r²SCAN gives tetragonal Sc2MgPd9 (#123) an imaginary part of the interband dielectric function at 3 eV of 11 and an imaginary part of the interband dielectric function at 5 eV of 6.5.
r²SCAN predicts that rhombohedral AgCo3Pd2Se8 (#160) has an imaginary part of the interband dielectric function at 3 eV of 11 and an imaginary part of the interband dielectric function at 5 eV of 4.2.